DFT results

At the r²SCAN ΔSCF on r²SCAN+rVV10 geometries level, a surface As atom (bonded to 3 Ga, and to Ti of the adsorbate; 0.3 Å below the adsorbate-free surface's top heavy atom) beside the adsorbed product of the step TiCl4 → TiCl3* + Cl* on clean GaAs(110) (areal coverage of 0.74 per square nanometer) (remark: its lab check passed, but had no case like this; the product may have lower forms) shows an E_B(As 3d5/2) − E_B(substrate As 3d5/2) of 0.25 eV, an As 3d5/2 BE shift from the substrate line (initial-state part only) of 0.13 eV and an As 3d5/2 core-level shift from the substrate line (final-state part only) of 0.12 eV.